Calculated properties

Compound	Symmetry	Method	Effective mass of electrons [m_e]
Cd2Zn8Se3STe6	Pm	r²SCAN	0.12
tetragonal PbWO4	-	PBEsol	0.97